Ag6Zn6Sn (C2/m), neutral Ag vacancy (site 3 of 3), 26-atom cell / HISS / density of states within about 0.4 eV of the Fermi level 0.219 states/eV per atom
Ta₃Cu₂AuZn₆ (Cmmm, #65) / AM05 / density of states within about 0.4 eV of the Fermi level 0.369 states/eV per atom
Sc4SbTe3 (I4/mmm), neutral Sc interstitial, 32-atom cell / HSE12s / density of states within about 0.4 eV of the Fermi level 0.578 states/eV per atom
Hf₃Zr₃CoSb₂ (P6̄2m, #189), substitutional Sc impurity at the Hf site, doped with 16.7% scandium / BLYP / density of states within about 0.4 eV of the Fermi level 0.915 states/eV per atom
V6PtAl (Pm-3), neutral C interstitial, 32-atom cell / HSE06 / density of states within about 0.4 eV of the Fermi level 0.680 states/eV per atom
Zr₃TiN₄ (I4/mmm, #139), substitutional Hf impurity at the Zr site (site 1 of 2), doped with 16.7% hafnium / r2SCAN+SOC / density of states within about 0.4 eV of the Fermi level 0.375 states/eV per atom
SrNi₃ (R3̄m, #166) / SOGGA11 / density of states within about 0.4 eV of the Fermi level 1.250 states/eV per atom / spin polarisation near the Fermi level -24.55 % / largest spin moment on one atom 0.345 μB
Sc3Pd2Cu (P-3m1) / PBEsol / density of states within about 0.4 eV of the Fermi level 0.739 states/eV per atom
PdPtAs₄ (P2₁/c, #14) / r2SCAN / density of states within about 0.4 eV of the Fermi level 0.124 states/eV per atom
Ti₄Mo₃Al₉ (P4/mmm, #123), neutral Ti vacancy (site 3 of 3), periodic cell with 32 atoms / MS-PBEl / density of states within about 0.4 eV of the Fermi level 0.595 states/eV per atom
CdSnBi2 (I-42d), neutral Sn vacancy, 32-atom cell / r2SCAN / density of states within about 0.4 eV of the Fermi level 0.444 states/eV per atom
BaSrFe₂O₆ (P4/mmm, #123), neutral Ba vacancy, periodic cell with 40 atoms / AM05 / density of states within about 0.4 eV of the Fermi level 0.350 states/eV per atom / spin polarisation near the Fermi level -21.85 % / largest spin moment on one atom 2.921 μB
TaIr₅Al₄ (P4/mmm, #123) / r2SCAN+D3(BJ) / density of states within about 0.4 eV of the Fermi level 0.187 states/eV per atom
NpP (Fm-3m), Se substituting for P, 6.25% Se / PBEsol / density of states within about 0.4 eV of the Fermi level 2.965 states/eV per atom / spin polarisation near the Fermi level 84.78 % / net spin moment of the cell 57.84 μB / largest spin moment on one atom 3.163 μB
Ca₂GdO₃ (C2/m, #12), substitutional Lu impurity at the Gd site, 1 in every 4 substituted / r2SCAN / density of states within about 0.4 eV of the Fermi level 0.182 states/eV per atom / spin polarisation near the Fermi level -4.18 % / net spin moment of the cell 7.259 μB / largest spin moment on one atom 7.048 μB
HfPd₉Zn₂ (P4/mmm, #123), substitutional In impurity at the Pd site (site 2 of 4), 1 in every 36 substituted / PBEsol / density of states within about 0.4 eV of the Fermi level 0.730 states/eV per atom
HfTi₇S₈ (P6̄m2, #187) / PBEsol / density of states within about 0.4 eV of the Fermi level 0.296 states/eV per atom / energy of mixing from TiS and HfS in the P-6m2 structure 6.972 meV/atom
HfTiZnGa (I4̄m2, #119), neutral Ti on the Ga site, periodic cell with 32 atoms / HSE06 / density of states within about 0.4 eV of the Fermi level 0.616 states/eV per atom
ScHfIrCo (F4̄3m, #216), neutral Co on the Sc site, periodic cell with 32 atoms / optPBE-vdW / density of states within about 0.4 eV of the Fermi level 0.661 states/eV per atom / spin polarisation near the Fermi level -5.89 % / net spin moment of the cell 9.466 μB / largest spin moment on one atom 1.793 μB
Ti₅RuFe₄ (P4/mmm, #123), substitutional Nb impurity at the Ti site (site 1 of 3), 1 in every 20 substituted / r2SCAN (remark: doubtful) / density of states within about 0.4 eV of the Fermi level 0.441 states/eV per atom
Y3Rh4In7 (P-1) / r2SCAN / density of states within about 0.4 eV of the Fermi level 0.528 states/eV per atom
HfTa2NbC4 (R3m), Pb substituting for Hf, 1 in 4 / r2SCAN / density of states within about 0.4 eV of the Fermi level 0.311 states/eV per atom
Zn6InGa8 (R-3), neutral Ga vacancy (next to 6 Ga, 1 In and 3 Zn), 30-atom cell / r2SCAN / density of states within about 0.4 eV of the Fermi level 0.317 states/eV per atom
Co2PtPdSi2 (P4mm) / PBEsol / density of states within about 0.4 eV of the Fermi level 0.865 states/eV per atom / shear modulus (Hill average) 72.14 GPa / Young's modulus (Hill average) 195.9 GPa / elastic constant C11 292.3 GPa / elastic constant C12 181.0 GPa / elastic constant C13 193.8 GPa
TaNbFe₂B₂ (Amm2, #38), neutral Nb vacancy, periodic cell with 30 atoms / HSE06 / density of states within about 0.4 eV of the Fermi level 0.269 states/eV per atom / spin polarisation near the Fermi level -19.06 % / net spin moment of the cell 24.88 μB / largest spin moment on one atom 3.072 μB
W3Mo3Pt2 (P-4m2), neutral Pt vacancy (next to 4 Mo and 8 W), 32-atom cell / r2SCAN / density of states within about 0.4 eV of the Fermi level 0.823 states/eV per atom
V₂Cr₃ (I4/mmm, #139), neutral vanadium on the Cr site (14-fold site), periodic cell with 25 atoms / r2SCAN / density of states within about 0.4 eV of the Fermi level 0.843 states/eV per atom
Ni6InSn (P-6m2), Au substituting for Ni (site 2 of 2), 1 in 18 / r2SCAN / density of states within about 0.4 eV of the Fermi level 0.935 states/eV per atom
Ti₄CoRh (P4/mmm, #123) / LDA / density of states within about 0.4 eV of the Fermi level 0.880 states/eV per atom
TiNi₃Zn₂ (P3̄m1, #164), substitutional Co impurity at the Ni site (next to 1 Ti and 7 Zn), doped with 16.7% cobalt / r2SCAN / density of states within about 0.4 eV of the Fermi level 0.686 states/eV per atom
TaGe2 (Fmmm) / SCAN+rVV10 / density of states within about 0.4 eV of the Fermi level 0.271 states/eV per atom
BaSr₃Zn₂ (P4mm, #99) / MS-B86bl / density of states within about 0.4 eV of the Fermi level 0.909 states/eV per atom